Q: What does collision-limit rate theory on PW6B95-D3(BJ)//ωB97X-D3(BJ) give for the vapor-phase conversion of ScHCl2 and SiH4 into ScH2Cl and SiH3Cl by exchange of ligands (remark: not checked against measurements; no saddle was found, and the real rate may be far lower)?
A: The upper bound on log10(k∞/cm³ molecule⁻¹ s⁻¹) at 100 °C is -28.9, the upper bound on log10(k∞/cm³ molecule⁻¹ s⁻¹) at 200 °C is -24.5, the upper bound on log10(k∞/cm³ molecule⁻¹ s⁻¹) at 300 °C is -21.7 and the upper bound on log10(k∞/cm³ molecule⁻¹ s⁻¹) at 400 °C is -19.7.

Q: What does collision theory for hard spheres 5 Å across give for the gas-phase ligand exchange SnCl2 + AlI3 → SnClI + AlClI2 (remark: not checked against measurements; no saddle was found, and the real rate may be far lower)?
A: The upper bound on log10(k∞/cm³ molecule⁻¹ s⁻¹) at 100 °C is -9.7, the upper bound on log10(k∞/cm³ molecule⁻¹ s⁻¹) at 200 °C is -9.7, the upper bound on log10(k∞/cm³ molecule⁻¹ s⁻¹) at 300 °C is -9.6 and the upper bound on log10(k∞/cm³ molecule⁻¹ s⁻¹) at 400 °C is -9.6.

Q: What does collision-limit rate theory on PW6B95-D3(BJ)//ωB97X-D3(BJ) give for the gas-phase protolysis Ti(NH2)3I + NH3 → Ti(NH2)4 + HI (remark: the same calculation in ωB97M-V missed its lab check on rates; no saddle was found, and the real rate may be far lower)?
A: The upper bound on log10(k∞/cm³ molecule⁻¹ s⁻¹) at 100 °C is -22.7, the upper bound on log10(k∞/cm³ molecule⁻¹ s⁻¹) at 200 °C is -19.8, the upper bound on log10(k∞/cm³ molecule⁻¹ s⁻¹) at 300 °C is -17.8 and the upper bound on log10(k∞/cm³ molecule⁻¹ s⁻¹) at 400 °C is -16.4.

Task: estimate the collision-limit rate theory on PBE0-D3(BJ)//ωB97X-D3(BJ) result for the abstraction Si(CH3)4(g) + Br(g) → Si(CH2)(CH3)3(g) + HBr(g) (remark: no saddle was found, and the real rate may be far lower).
Answer: upper bound on log10(k∞/cm³ molecule⁻¹ s⁻¹) at 100 °C -14.1, upper bound on log10(k∞/cm³ molecule⁻¹ s⁻¹) at 200 °C -12.5, upper bound on log10(k∞/cm³ molecule⁻¹ s⁻¹) at 300 °C -11.4 and upper bound on log10(k∞/cm³ molecule⁻¹ s⁻¹) at 400 °C -10.7

Q: What does collision-limit rate theory on r2SCAN-D4//ωB97X-D3(BJ) give for the homogeneous gas-phase protolytic reaction between In(NH2)2F and NH3 producing In(NH2)3 and HF (remark: the same calculation in ωB97M-V missed its lab check on rates; no saddle was found, and the real rate may be far lower)?
A: The upper bound on log10(k∞/cm³ molecule⁻¹ s⁻¹) at 100 °C is -19.5, the upper bound on log10(k∞/cm³ molecule⁻¹ s⁻¹) at 200 °C is -17.3, the upper bound on log10(k∞/cm³ molecule⁻¹ s⁻¹) at 300 °C is -15.9 and the upper bound on log10(k∞/cm³ molecule⁻¹ s⁻¹) at 400 °C is -14.9.

Q: What does collision-limit rate theory on PBE0-D3(BJ)//ωB97X-D3(BJ) give for the homogeneous gas-phase protolytic reaction between In(CH3O)2F and CH3OH producing In(CH3O)3 and HF (remark: the same calculation in ωB97M-V missed its lab check on rates; no saddle was found, and the real rate may be far lower)?
A: The upper bound on log10(k∞/cm³ molecule⁻¹ s⁻¹) at 100 °C is -15.5, the upper bound on log10(k∞/cm³ molecule⁻¹ s⁻¹) at 200 °C is -14.5, the upper bound on log10(k∞/cm³ molecule⁻¹ s⁻¹) at 300 °C is -13.8 and the upper bound on log10(k∞/cm³ molecule⁻¹ s⁻¹) at 400 °C is -13.3.

Q: What does collision-limit rate theory on PW6B95-D3(BJ)//ωB97X-D3(BJ) give for the gas-phase ligand exchange Sc(Me-amd)Cp2 + AlH3 → ScHCp2 + AlH2(Me-amd) (Me-amd: N,N'-dimethylacetamidinate) (remark: not checked against measurements; no saddle was found, and the real rate may be far lower; one step's saddle wasn't found in DFT; the pair may be trapped as a complex)?
A: The upper bound on log10(k∞/cm³ molecule⁻¹ s⁻¹) at 100 °C is -9.4, the upper bound on log10(k∞/cm³ molecule⁻¹ s⁻¹) at 200 °C is -9.4, the upper bound on log10(k∞/cm³ molecule⁻¹ s⁻¹) at 300 °C is -9.3 and the upper bound on log10(k∞/cm³ molecule⁻¹ s⁻¹) at 400 °C is -9.3.

Task: estimate the collision-limit rate theory on CCSD(T)//ωB97X-D3(BJ) result for the vapor-phase conversion of HfH3F and AlH3 into HfH4 and AlH2F by exchange of ligands (remark: not checked against measurements; no saddle was found, and the real rate may be far lower; the pair may be trapped as a complex).
Answer: upper bound on log10(k∞/cm³ molecule⁻¹ s⁻¹) at 100 °C -18.7, upper bound on log10(k∞/cm³ molecule⁻¹ s⁻¹) at 200 °C -16.7, upper bound on log10(k∞/cm³ molecule⁻¹ s⁻¹) at 300 °C -15.4 and upper bound on log10(k∞/cm³ molecule⁻¹ s⁻¹) at 400 °C -14.5